We ran HSE06 on r²SCAN geometries on Ru_Si at the 60° perfect dislocation in Si (silicon) (space group Fd$\bar{3}$m) (Burgers vector 1/2⟨110⟩, line along ⟨110⟩, glide plane (111), core structure: glide set, with a 5/7 ring and its core atoms paired along the line, one defect per 15.4 Å of line) (remark: the same calculation in r2SCAN missed its lab check) and found that its E$_{b}$ to the dislocation (q = 0, E$_{b}$ > 0 attractive) is 0.85 eV.